Simulation summary

Within rev-vdW-DF2, the elementary step H2O* + Cl* → HCl* + OH* on Al/Ni-terminated NiAl(110) is found to have an O-H bond length in the transition state (breaking bond) of 2.36 Å, a forming H-Cl bond distance at the TS of 1.30 Å, a rigid-slab imaginary frequency at the first-order saddle point, given as a positive number of 229 cm^-1, a net QTAIM charge on the adsorbate in the transition state of -0.85 e and a ZPE correction to E_a,fwd of -0.12 eV. Within rev-vdW-DF2, the reaction H2O* + O* → 2 OH* on Al-terminated γ-TiAl(110) is found to have an O-H bond length in the transition state (breaking bond) of 1.15 Å, a forming H-O bond distance at the TS of 1.29 Å, a rigid-slab imaginary frequency at the first-order saddle point, given as a positive number of 357 cm^-1, a net QTAIM charge on the adsorbate in the transition state of -1.65 e and a ZPE correction to E_a,fwd of -0.06 eV. Within rev-vdW-DF2, the formation of MoO2* and H* from MoO(OH)* on the Mo/N-terminated β-Mo2N(001) slab is found to have an O-H bond length in the transition state (breaking bond) of 1.34 Å, a rigid-slab imaginary frequency at the first-order saddle point, given as a positive number of 1313 cm^-1, a net QTAIM charge on the adsorbate in the transition state of -0.62 e and a ZPE correction to E_a,fwd of -0.13 eV. Within rev-vdW-DF2, the reaction H2O* → OH* + H* on Co(0001) is found to have an O-H bond length in the transition state (breaking bond) of 1.33 Å, a rigid-slab imaginary frequency at the first-order saddle point, given as a positive number of 1299 cm^-1, a net QTAIM charge on the adsorbate in the transition state of -0.37 e and a ZPE correction to E_a,fwd of -0.20 eV. Within rev-vdW-DF2, the reaction CHOH* → HCO* + H* on Al/Ir-terminated IrAl(110) is found to have an O-H bond length in the transition state (breaking bond) of 1.40 Å, a rigid-slab imaginary frequency at the first-order saddle point, given as a positive number of 1014 cm^-1, a net QTAIM charge on the adsorbate in the transition state of -0.11 e and a ZPE correction to E_a,fwd of -0.19 eV. Within rev-vdW-DF2, the reaction CH2C(OH)CHCO* → CH2C(O)CHCO* + H* on Ru(0001) is found to have an O-H bond length in the transition state (breaking bond) of 1.32 Å, a rigid-slab imaginary frequency at the first-order saddle point, given as a positive number of 1288 cm^-1, a net QTAIM charge on the adsorbate in the transition state of -0.92 e and a ZPE correction to E_a,fwd of -0.18 eV. cleavage of hydrogen from surface-bound H2O, with OH and H both staying adsorbed, on Al3Ti(110) terminated by aluminum was studied in rev-vdW-DF2, where its O-H bond length in the transition state (breaking bond) equals 1.33 Å, its rigid-slab imaginary frequency at the first-order saddle point, given as a positive number equals 1266 cm^-1, its net QTAIM charge on the adsorbate in the transition state equals -0.93 e and its ZPE correction to E_a,fwd equals -0.18 eV. HCOOH* + Br* → HCOO* + HBr* over Mo(110) at an Br precoverage of 5.3 per nm² (1.12 nm² surface supercell) was studied in rev-vdW-DF2 (remark: the layer rearranges into a higher form than its reference, and a lower one may exist), where its O-H bond length in the transition state (breaking bond) equals 1.60 Å, its forming H-Br bond distance at the TS equals 1.51 Å, its rigid-slab imaginary frequency at the first-order saddle point, given as a positive number equals 28 cm^-1, its net QTAIM charge on the adsorbate in the transition state equals -1.48 e and its ZPE correction to E_a,fwd equals -0.15 eV. the reaction Hacac* → acac* + H* on Rh(211) (Hacac: acetylacetone (enol), acac: acetylacetonate) was studied in rev-vdW-DF2, where its O-H bond length in the transition state (breaking bond) equals 1.37 Å, its rigid-slab imaginary frequency at the first-order saddle point, given as a positive number equals 1224 cm^-1, its net QTAIM charge on the adsorbate in the transition state equals -0.41 e and its ZPE correction to E_a,fwd equals -0.20 eV. the reaction acac* + H2O* → Hacac* + OH* on Pt(111) (Hacac: acetylacetone (enol), acac: acetylacetonate) was studied in rev-vdW-DF2, where its O-H bond length in the transition state (breaking bond) equals 1.23 Å, its forming O-H bond distance at the TS equals 1.21 Å, its rigid-slab imaginary frequency at the first-order saddle point, given as a positive number equals 795 cm^-1, its net QTAIM charge on the adsorbate in the transition state equals -0.26 e and its ZPE correction to E_a,fwd equals -0.09 eV. the reaction H2O* → OH* + H* on Al-terminated Al3Ta(110) was studied in rev-vdW-DF2, where its O-H bond length in the transition state (breaking bond) equals 1.31 Å, its rigid-slab imaginary frequency at the first-order saddle point, given as a positive number equals 1295 cm^-1, its net QTAIM charge on the adsorbate in the transition state equals -0.77 e and its ZPE correction to E_a,fwd equals -0.19 eV. Within rev-vdW-DF2, the reaction Hacac* → acac* + H* on Ru/Si-terminated CsCl-type RuSi(110) (Hacac: acetylacetone (enol), acac: acetylacetonate) is found to have an O-H bond length in the transition state (breaking bond) of 1.32 Å, a rigid-slab imaginary frequency at the first-order saddle point, given as a positive number of 873 cm^-1, a net QTAIM charge on the adsorbate in the transition state of -0.51 e and a ZPE correction to E_a,fwd of -0.21 eV.